First-principles data

a free-standing (111) film of 10 cation layers cut from polar orthorhombic (Pca21) ZrO2 (polar axis c, with 1 × (OH⁻ added on the positive face and H⁺ added on the negative face) per 46 Å² cell) was studied in r2SCAN+rVV10 (remark: not checked against measurements), where its surface energy (mean of both faces, relative to the crystal and free H2O at 0 K) equals 1.2 J m⁻², its total energy referenced to the bulk monoclinic (P21/c) crystal and isolated H2O molecules at T = 0 K equals 201.5 meV per cation, its relative energy of the parent bulk polymorph, referenced to bulk monoclinic P21/c equals 34.8 meV per cation and its adsorption energy ΔE_ads of H2O on the bare slab, normalized per pair of surface charges added (negative if stabilizing) equals -3.288 eV.

a slab model of the tetragonal HfO2 (001) surface (P42/nmc, free-standing, 4 cation layers) (indexed on a 3.6 × 3.6 × 5.2 Å cell, bare) was studied in LDA on r2SCAN+rVV10 geometries (remark: not checked against measurements; it may have no barrier to the lower form; only metastable), where its surface energy (mean of both faces) equals 1.7 J m⁻², its relative energy ΔE referenced to monoclinic P21/c bulk equals 800.4 meV per cation and its magnitude of the vacuum-level offset between the two faces equals 0.00 eV.